Within GGA-PBE, chromium dioxide (CrO2) [P42nm, No. 102] (remark: not the ground state; doubtful) is found to have a formation energy from the elements of -1.88 eV atom⁻¹. Experimentally, CrO2 (P42/mnm) has a formation enthalpy of -598 kJ/mol (298 K).

Within r2SCAN+D3(BJ), HSe [P41212, No. 92] is found to have a conduction-band effective mass of 0.89 m0.

Within RPBE, ordered SrZr0.5Hf0.5O3 [I4/m, No. 87] (remark: doubtful: it includes the strain energy of another functional's geometry) is found to have an E − E(Amm2) of -23.02 meV/atom.

Within GGA-PBEsol, Bi2ZrWO8 [C2, No. 5] (biaxial ε∥ = +2.4%, (010) plane) is found to have a lattice constant a of 7.275 Å, a unit-cell parameter b of 10.98 Å, a c lattice constant of 5.247 Å, a mass density of 8.359 g cm⁻³, a ⟨dNN⟩ of 2.017 Å and a shortest bond length from Zr to its first coordination sphere of 2.018 Å.

Within PET-OMAD-S (machine-learned potential), Cd2ZnS2Se [Imm2, No. 44] is found to have an average volume per atom of 23.9 Å³/atom.

La2ScAlO6 [P4/mmm, No. 123] (at 5 gigapascals) was studied in GGA-PBE, where its lattice constant a equals 3.937 Å, its c lattice constant equals 7.738 Å, its mass density equals 6.171 g cm⁻³, its ⟨dNN⟩ equals 2.071 Å and its mean Sc-site bond distance (CN = 6) equals 1.998 Å.

Within GGA-PBE, NbMoN2 [P3m1, No. 156] is found to have a D(E) averaged from about 0.2 eV below to about 0.2 eV above EF of 0.585 states/eV per atom and a mean magnitude of the group velocity on the Fermi surface of 3.319 10⁵ m/s.

Within GGA-PBEsol, ScCu2 [I4/mmm] is found to have a D(E) averaged from about 0.2 eV below to about 0.2 eV above EF of 0.378 states/eV per atom and a mean magnitude of the group velocity on the Fermi surface of 5.069 10⁵ m/s.